Computed values

monoclinic NaOH, neutral Oᵢ defect, 24-site supercell by WC => total spin moment ms of the cell 2 μB, max. atomic spin moment ms 1.019 μB
indium antimonide InSb, (110) face, film 13.8 angstroms in thickness by DFT-HSE06 => EA 3.70 eV; vs experimental value: electron affinity = 4.59 eV (single crystal, (110) face, photoelectric threshold minus gap)